Computed values

r2SCAN+rVV10 run on ZrS3 (space group Cmcm), neutral S vacancy, site 8g at 0.2 0.91 0.25, S-rich finished: defect formation energy without geometry optimisation = 1.32 eV, ΔM_tot = 0.0 μ_B